Computed values

Formula; System; Theory; Mean length of its O-Al bonds to the surface (before the kick) [Å]; Bader charge of the kicked O (before the kick) [e]; Mean Bader charge of the Al bonded to it (before the kick) [e]
aluminum (111) (clean starting surface, added oxygen coverage 4.8 nm⁻²); recoil ejection of O from the surface, O atom 0.01 Å below the topmost atom, with 3 O-Al bonds to the surface, recoil along the outward surface normal, 0.83 nm² cell, 0 K; r²SCAN; 1.82; -1.75; 1.12